Calculated properties

LiSb₅S₈ (P1̄, No. 2) by a learned potential, harmonic, on a structure that the potential relaxed and DFT didn't => ω_max(Γ) (MLIP, no LO-TO splitting) 416 1/cm